Simulation summary

* BaSrRu$_2$O$_6$ [Imm2, #44], ε$_{biax}$ = +2% in the (001) plane: DFT-LDA longest Ru–neighbour distance in the first coordination sphere 2.002 Å, strain perpendicular to the (001) plane -1.769 %
* K$_2$NiO$_2$ [I4/mmm, #139], -3.6% biaxial (001) strain at constant perpendicular cell length: TASK maximum spin magnetic moment on a single atom 1.425 μB
* copper (Cu) [Im$\bar{3}$m, #229]: GGA-PBEsol D(E) averaged from about 0.2 eV below to about 0.2 eV above E$_F$ 0.297 states/eV per atom, ⟨v$_F$⟩ 11.14 10⁵ m/s
* VMn2Al4 [Cmmm]: GGA-PBE maximum spin magnetic moment on a single atom 1.830 μB
* VReSTe$_3$ [P3m1, #156]: PBE+D3(BJ) V/N 21.0 Å3/atom
* sodium nitrite (NaNO$_2$) [Imm2, #44], +1.5% [001]/[100] shear strain: GW (G0W0 from PBE) theoretical E$_g$ (direct) 6.712 eV [observed: unstrained NaNO2 (Imm2): optical gap = 3.14 eV (single crystal, 298 K, approximate, optical absorption edge)]
* Cs$_2$CoF$_4$ [I4/mmm, #139]: PBE+U net magnetic moment μ 0.43 μ_B/atom
* Ga7Te10 [R32], at 2 GPa: GGA-PBEsol hole eff. mass (directional harmonic avg.) 1.196 m_e